According to RPBE//rev-vdW-DF2, atomic H adsorbed on Ir(111) precovered with 5.0 O per nm² (1.61 nm² cell) (remark: the same calculation in rev-vdW-DF2 missed its lab check on clean surfaces; the clean surface's cell may differ in width) has a change in adsorption energy from the clean surface (positive if weaker) of 0.13 eV.
According to optB88-vdW//rev-vdW-DF2, NH3(ads) on PhEt/Mo(110) (PhEt coverage 1.1 nm⁻²) (1.75 nm² cell, PhEt: ethylbenzene) (remark: the same calculation in rev-vdW-DF2 missed its lab check on clean surfaces; the clean surface's cell may differ in width) has a change in adsorption energy from the clean surface (positive if weaker) of 0.09 eV.
According to r²SCAN+rVV10//rev-vdW-DF2, N2(ads) on O-precovered Rh(111) with an O areal density of 9.9 × 10^14 cm⁻² (lateral cell area: 1.01 nm²) (remark: the same calculation in rev-vdW-DF2 missed its lab check on clean surfaces; the search may have missed a lower arrangement of the layer; the slab's lower magnetic state isn't used; it binds differently on the clean surface) has a change in adsorption energy from the clean surface (positive if weaker) of 0.59 eV.
At the rev-vdW-DF2 level, PF3(ads) on O-precovered Ru(0001) with an O areal density of 7.5 × 10^14 cm⁻² (lateral cell area: 1.59 nm²) (remark: this method missed its lab check on clean surfaces; the clean surface's cell may differ in width) shows a change in adsorption energy from the clean surface (positive if weaker) of 0.19 eV.
According to rev-vdW-DF2, Ni(acac)2 adsorbed on Ni/Si-terminated NiSi(111) precovered with 2.6 Si per nm² (1.54 nm² cell, acac: acetylacetonate) (remark: this method missed its lab check on clean surfaces; it binds differently on the clean surface) has a change in adsorption energy from the clean surface (positive if weaker) of 0.77 eV.
At the optB88-vdW//rev-vdW-DF2 level, H adsorbed on the Co/Si-terminated CoSi(100) surface with 14.1 preadsorbed Si atoms per nm² (lateral cell area: 1.56 nm²) (remark: the same calculation in rev-vdW-DF2 missed its lab check on clean surfaces; the clean surface's cell may differ in width) shows a change in adsorption energy from the clean surface (positive if weaker) of -0.30 eV.